Computed values

r2SCAN+rVV10 gives an M-phase (P21/c) Hf0.5Zr0.5O2 (-111) film with 5 layers of metal ions and vacuum on both sides (alternating Hf and Zr planes, 4 HF adsorbed per 44 Å² cell on each surface) (remark: not checked against measurements) a surface stress along the 6.73 Å cell edge (tensile positive) of -0.30 N/m, a surface stress f_⊥ (perpendicular to the 6.73 Å cell edge, positive for tension) of -1.08 N/m and a magnitude of the shear component of the surface stress along the 6.73 Å axis of 0.48 N/m.